orthorhombic RbH2OF (space group Pnma), Br incorporated on the F sublattice, substitution level 1/8 by PBEsol+D3 (remark: doubtful: it includes the strain energy of another functional's geometry) => substitution energy 2.63 eV
tetragonal La-Sc-Ga compound LaScGa2 (space group P4/mmm), Ba incorporated on the La sublattice, substitution level 1/8 by SevenNet-0 (machine-learned potential) => substitution energy 0.90 eV